Simulation summary

Compound & Symmetry & Case & Theory & Remark & ²⁵Mg isotropic hyperfine coupling constant [MHz] & Anisotropic ²⁵Mg hyperfine coupling constant b (A∥ = a + 2b) [MHz] \\
\hline
rock-salt MgO & - & B$_{Mg}$–Ga$_{Mg}$, charge +1, spin 1/2, about Cs symmetry, nucleus: Mg with 6 O at 2.04 to 2.12 Å and 1 B at 2.53 Å, 2.53 Å from the atom with the most spin & HSE06 hybrid DFT & this charge is never the stable one; the isotropic part lacks core polarization & -3.90 & -0.15 \\
monoclinic ZrO2 & P21/c & F on O's site next to Mg on Zr's site, charge 0, spin 1/2, on the O site with 3 Zr at a mean 2.09 Å, about C1 symmetry, nucleus: Mg with 1 F at 2.06 Å and 6 O at 2.14 to 2.45 Å, part of the defect, 2.18 Å from the atom with the most spin & DD-PBE0 on HSE06 geometries & this charge is never the stable one; the isotropic part lacks core polarization & 2.12 & -0.27 \\
4H-SiC & - & complex of substitutional Mg on the Si site and substitutional vanadium on the Si site, 4H polytype, charge -2, spin 1/2, on the quasi-cubic site of Si and the quasi-cubic site of Si, about C1 symmetry, nucleus: Mg with 4 C at 2.08 to 2.11 Å, part of the defect, 3.04 Å from the atom with the most spin & PBEsol on HSE06 geometries & the isotropic part lacks core polarization & 0.67 & 0.22 \\
α-Al$_{2}$O$_{3}$ & - & Mg$_{Al}$–Zr$_{Al}$, charge +1, spin 1/2, about C1 symmetry, nucleus: Mg with 6 O at 1.89 to 2.37 Å, part of the defect, 2.37 Å from the atom with the most spin & PBEsol on HSE06 geometries & the isotropic part lacks core polarization & 1.07 & -0.29 \\
β-Ga2O3 & C2/m & C on O's site next to Mg on Ga's site, charge +2, spin 1/2, on the O site with 3 Ga at a mean 1.91 Å and the Ga site with 6 O at a mean 2.00 Å, about C1 symmetry, nucleus: Mg with 5 O at 1.95 to 2.11 Å, part of the defect, 3.64 Å from the atom with the most spin & HSE06 hybrid DFT & the isotropic part lacks core polarization & -0.03 & -0.14 \\